Q: What does GGA-PBEsol give for Zr2Si (I4/mcm) (-0.8% biaxial strain in the (001) plane) (remark: without LO-TO splitting)?
A: The highest phonon wavenumber at q = 0 (without LO–TO splitting) is 348 cm-1.

Q: What does HSE give for Ca1 Ga1 La2 (#99)?
A: The calculated E_g is 0.00 eV.

Q: What does r²SCAN+rVV10 give for Al2 Co3 Ge2 (#71)?
A: The volume is 12.6 Å³ per atom.

Q: What does SCAN give for H2 Lu2 S1 Se1 (#164)?
A: The volume is 14.6 Å³ per atom.

Q: What does r²SCAN give for Ag2 In1 Ti1 (#225)?
A: The EPC constant λ is 0.336 and the 300 K electron mean free path is 5.166 nm.

Q: What does GGA-PBEsol give for Ag1 Al2 Ru3 Ti2 (#119)?
A: The intrinsic resistivity at 300 K is 29.2 micro-ohm cm.

Task: estimate the PET-OMat-S (machine-learned potential) result for Y2Ni4Ge2SbAs (Amm2).
Answer: volume 17.0 Å³ per atom

Q: What does MVS give for yttrium niobate (YNbO4) (#65)?
A: The m_e* is 0.90 m0.